amorphous Ga₂O₃ (a-Ga₂O₃), Ga atom (bonded to 4 O; 2.29 Å from the defect) at interstitial H (charge +1; as a hydroxyl; nearest metals Ga at 2.3 Å, Ga at 2.4 Å, Ga at 2.4 Å, Ga at 2.5 Å and Ga at 2.9 Å) | r²SCAN (remark: not checked against measurements; a learned potential made the glass; without the cell's charged background, about 0.2 eV higher per unit of positive charge; with the core hole its sign may differ) | initial-state Ga 1s core-level binding energy shift relative to the Ga average in the defect-free film: 0.49 eV | change in the atom's initial-state Ga 1s binding energy on introducing the defect: 0.33 eV
surface-hydroxylated α-Al₂O₃(0001) with bridge-bonded OH at an areal density of 15.3 nm⁻², band of the O-H stretch of weakly hydrogen-bonded OH bonded to two Al (the higher in wavenumber of 2 such; one mode per cell) at the reacting site before the step O-SiMe3* + AlMe3 → O-AlMe2* + SiMe4 (earlier: SiMe3(NMe2) binds at O-H and loses NMe2 as HNMe2), supercell cross-section 1.4 nm² | PBEsol (remark: such values missed their lab check in r2SCAN+rVV10) | wave number (harmonic): 3744 cm-1
ZrSiO₄ (I4₁/amd), oxygen divacancy, charge -3, spin 1/2, about C1 symmetry, nucleus: O with 1 Si at 1.61 Å and 2 Zr at 2.18 to 2.42 Å, 3.73 Å from the atom with the most spin | HSE06 (remark: the sign means little, as η is near 1) | ¹⁷O quadrupole coupling constant: -2.58 MHz | EFG asymmetry parameter η: 0.98
α-cristobalite SiO2(101) with 4.9 single silanols per nm², reaction O-Mn(EtCp)* + N2H4 → O-Mn(NHNH2)* + EtCpH (co-reactant's ligand exchange; following O-H* + Mn(EtCp)2 → O-Mn(EtCp)* + EtCpH; the grafted Mn is bonded to one O and one OH of the surface), 1.63 nm² cell | r2SCAN+rVV10 | R(H-C) in the transition-state geometry, new bond: 1.26 Å | R(Mn-N) in the transition-state geometry, new bond: 2.06 Å | TS bond length of the N–H bond that is cleaved: 1.56 Å | TS bond length r(Mn–C), shortest of 5 bonds broken in the reaction: 2.35 Å | length of the longest of 5 scissile Mn–C bonds in the TS geometry: 3.06 Å | lower bound on the TS imaginary frequency: 531 cm-1